First-principles data

SnAu₉Ca₂ (space group C2/m), substitutional Cd on the Au site (Cd(Au)) (6-fold site), 1 out of 27 by HSE06 (remark: doubtful: the cells may differ in a second way, such as a distortion that only some of them made, so their differences needn't come from the stated change) => substitution energy E_sub 0.09 eV
TlOCl, substitutional Br on the Cl site (Br(Cl)) in a sheet, 1 out of 8 by PBEsol => substitution energy E_sub 0.14 eV
AlB₅N₆ (space group C2), substitutional Ge on the B site (Ge(B)) (site 2 of 3), 1 out of 20 by HSE06 (remark: doubtful: the cell isn't fully relaxed) => substitution energy E_sub 6.41 eV
Cu2HgSnTe4 (space group I-42m), Pb substituting for Sn, 1 in 4 by MACE-MPA-0 (machine-learned potential) => substitution energy E_sub 0.42 eV
Al₃Pd₂Ba (space group P6/mmm), substitutional Ni on the Pd site (Ni(Pd)), 1 out of 12 by vdW-DF-C09 (remark: doubtful: it includes the strain energy of another functional's geometry) => substitution energy E_sub 1.06 eV
rock-salt HfC (space group Fm3̄m), substitutional Ga on the Hf site (Ga(Hf)), 1 out of 16 by r2SCAN => substitution energy E_sub 5.99 eV
ordered Sr₂Sb₀.₅As₀.₅ (space group P4/mmm), substitutional Ca on the Sr site (Ca(Sr)), 1 out of 16 by r2SCAN+D3(BJ)+SOC (remark: doubtful: it includes the strain energy of another functional's geometry) => substitution energy E_sub 0.10 eV
β-W-type InNb₃, substitutional Mn on the Nb site (Mn(Nb)), 1 out of 24 by PBEsol => substitution energy E_sub 0.48 eV
Ga5AlSn (space group P4/mmm), Pb substituting for Sn, 1 in 4 by PBEsol => substitution energy E_sub 0.17 eV
3R-NbSe₂, substitutional Bi on the Se site (Bi(Se)) (site 1 of 2), 1 out of 32 by r2SCAN+D3(BJ) (remark: doubtful: the cells may differ in a second way, such as a distortion that only some of them made, so their differences needn't come from the stated change) => substitution energy E_sub 1.71 eV
Ag₃Pt (space group Pm3̄m), substitutional Bi on the Ag site (Bi(Ag)), 1 out of 24 by PET-OMat-S (machine-learned potential) => substitution energy E_sub 0.01 eV
Ti3Sn (space group Pm-3m), Ca substituting for Sn, 1 in 8 by r2SCAN => substitution energy E_sub 3.76 eV
La2Au3GaAl4 (space group C222), Ba substituting for La, 1 in 6 by r2SCAN => substitution energy E_sub 1.21 eV
Pd₄Mg₃Sb (space group R3̄m), substitutional Ga on the Sb site (Ga(Sb)), 1 out of 4 by BEEF-vdW (remark: doubtful: it includes the strain energy of another functional's geometry) => substitution energy E_sub -0.24 eV
A15 IrMo₃, substitutional Cu on the Ir site (Cu(Ir)), 1 out of 8 by PBEsol => substitution energy E_sub 0.84 eV
Nb₂TiZnO₈ (space group P2), substitutional In on the Zn site (In(Zn)), 1 out of 4 by mBEEF (remark: doubtful: it includes the strain energy of another functional's geometry) => substitution energy E_sub 0.63 eV